DFT results

1. Pd(100) + 19.8 Cl/nm² (adsorbed on the bare surface), 1.21 nm² surface cell: r2SCAN+rVV10 (remark: a rebuilt layer, which a real surface needn't reach; from a provisional projection; its electronic state is in doubt; r2SCAN+rVV10's magnetism here may be an artefact) baseline mean ICOHP per surviving Pd–Pd back bond, prior to modification, surface Pd that goes on to bond 1 added Cl -0.87 eV, post-modification mean ICOHP of surviving Pd-Pd back bonds at surface Pd bonded to 1 added Cl -0.86 eV